Calculated properties

Within LAK on r2SCAN geometries, a Ga atom (neighbours O at 1.87, 1.95 and 1.97 Å; H at 1.77 Å; nearest metal Zn at 2.71 Å; 1.63 Å from the defect) with the most spin in its sphere at an O vacancy holding one H (charge 0; as H on metal; the missing O was bonded to 1 Ga and 3 Zn; nearest metals Ga at 1.6 Å, Zn at 2.0 Å, Zn at 2.1 Å, Zn at 2.8 Å and Ga at 3.2 Å) in a-Ga-Zn-O (cation ratio Ga:Zn = 1:5) (remark: a learned potential made the glass; this form is never the stable one in HSE06) is found to have a net s spin on the atom (in its PAW sphere) of 0.062 electrons, a net p spin on the atom (in its PAW sphere) of 0.070 electrons and a net d spin on the atom (in its PAW sphere) of 0.013 electrons. tetragonal (P42/nmc) ZrO2 with Al on 6.25% of the cation sites and compensating vacancies on 1.56% of the O sites (stress-free, one quasi-random Zr30Al2O63 cell) was studied in DFT-r2SCAN (remark: not checked against measurements), where its shortest edge of the pseudocubic cell equals 5.076 Å, its middle edge of the pseudocubic cell equals 5.077 Å and its longest edge of the pseudocubic cell equals 5.219 Å. Within PBE0-D3(BJ)//ωB97X-D3(BJ), gaseous CH2ClI (name: chloroiodomethane) is found to have a vertical ionization energy of 9.63 eV and an adiabatic ionization energy of 9.57 eV. Within LAK on r2SCAN geometries, an O vacancy (charge +1; the missing O was bonded to 1 Ga and 2 Zn; nearest metals Zn at 1.6 Å, Ga at 1.8 Å, Zn at 2.4 Å, Ga at 3.2 Å and Zn at 3.4 Å) in a-Ga-Zn-O (cation ratio Ga:Zn = 1:2) (remark: not checked against measurements; a learned potential made the glass; this form is never the stable one in HSE06) is found to have a standard deviation of the whole ESR pattern from In, Ga and H hyperfine splittings of 55.1 mT, a standard deviation of the whole ESR pattern from In, Ga and H hyperfine splittings (without the nucleus that adds most) of 1.1 mT and a participation ratio of the spin (as a share of a cell of about 160 atoms) of 0.051. Within r2SCAN-D4//ωB97X-D3(BJ), the gas-phase ion-pair formation e⁻ + GeCl3(OEt) → GeCl3⁻ + OEt⁺ (rearranged) + e⁻ (remark: not checked against measurements) is found to have a thermochemical threshold energy at 0 K of 6.08 eV. HF* → F* + H* on F-precovered Mo(321) (10.8 F atoms/nm²) (cell cross-section 1.11 nm^2) was studied in RPBE//rev-vdW-DF2 (remark: not checked against measurements), where its reaction energy (each species adsorbed separately) equals -0.36 eV. N substituting for O (N_O) in α-alumina in R-3c (charge +3, C1 symmetry, local vibrational mode: the only one) was studied in DFT-r2SCAN (remark: its lab check passed, but had no case like this; the structure may be metastable in r2SCAN; may lie within the host's longitudinal optical band), where its harmonic wavenumber equals 891 cm-1. A free-standing (100) nanofilm (thickness 1.18 nm) of cubic platinum (Pt) in Fm-3m (6-layer slab) was studied in DFT-PBEsol (remark: not checked against measurements), where its excess energy over the bulk crystal (0 K) equals 0.358 eV/atom and its excess energy per nominal surface area (0 K) equals 2.24 J/m². N on O's site next to a vacancy of O in HfO2 in Pca21 (in the lowest form on its migration path) was studied in DFT-PBEsol (remark: a rival form or path lies close; not checked against measurements), where its relaxation volume (charge +1, Fermi level at the valence band top) equals 1.4 Å³ and its relaxation volume (charge +1, Fermi level at the conduction band bottom) equals 3.2 Å³. H2O adsorbate on a clean Cu2O(111) substrate (intact molecule, surface coverage 0.81 nm^-2) was studied in r2SCAN+rVV10, where its net Bader charge on the adsorbate equals 0.07 e and its vacuum level shift on adsorption equals -0.42 eV. Within r2SCAN+rVV10, the reaction IiPr → C9H15N2* + H* (by C-H scission, on the surface's metal atoms; IiPr = 1,3-diisopropylimidazol-2-ylidene) on clean TiN(100) surface (simulation cell cross-section 1.16 nm²) (remark: not checked against measurements) is found to have a reaction energy (from the separated reactants to the adsorbed products) of -1.55 eV. *Al(C2H5)3Br → *Al(C2H5)2Br + *C2H5 on the Al-terminated (110) facet of Al3Ta was studied in harmonic transition-state theory on rev-vdW-DF2 (remark: this method missed its lab check on barriers; only an estimate, as no saddle converged), where its log10 of the forward rate constant in s⁻¹ (200 °C) equals 8.5, its log10 of the forward rate constant in s⁻¹ (300 °C) equals 9.3, its log10 of the forward rate constant in s⁻¹ (400 °C) equals 9.9 and its log10 of the backward rate constant in s⁻¹ (300 °C, per site at unit coverages) equals 3.9. An O atom (bonded to C and Si, and to Al of the surface) of intact adsorbed SiMe3(OMe) on bare NiAl(110) (coverage 1.08 per nm²) was studied in RPBE ΔSCF on r2SCAN+rVV10 geometries (remark: not checked against measurements; the hole is probably overscreened in this small cell), where its core-level O 1s binding-energy shift (relative to O bonded to C and Si in gaseous SiMe3(OMe), after adding the adsorbate-free surface's work function) equals 0.19 eV. Within B3LYP-D4/C-PCM, the first intermediate in the aqueous cleavage of the Si-N bond of Si(NH2)(OH)2-N(SiH3)2 (a cluster model of silicon nitride) by H3PO4 (3 further explicit waters, etchant at 1 mol/L, associative path; at this point: adduct) is found to have a Si-N distance (bond to the leaving group) of 1.749 Å. Al(C2H5)3F(ads) → Al(C2H5)3(ads) + F(ads) on IrAl(110) with mixed Al/Ir termination was studied in r2SCAN+rVV10//rev-vdW-DF2 (remark: the same calculation in rev-vdW-DF2 missed its lab check; a bond is so stretched that an adsorbate may be little more than its pieces), where its activation barrier from the adsorbed reactant equals 1.49 eV. Within r2SCAN+rVV10, a top Zr atom (originally bonded to already come out onto the surface, 6.4 Å from its site, and has 6 F) carrying 2 C2H5 (the surface has 2 F fewer) on fluorinated monoclinic ZrO2(-111), with 18.0 F per nm² (in a rebuilt form of the surface, 1.33 nm² cell) (remark: the surface has many rebuilt forms, and lower ones may exist; the surface is metastable, as it has a lower form) is found to have a Bader charge of the Zr atom of 2.44 e, a total Bader charge of the ligands of -0.82 e, an outward displacement of the Zr atom of -1.25 Å, a length of the Zr atom's shortest bond to the surface of 2.10 Å and a number of the Zr atom's remaining bonds to the surface of 5.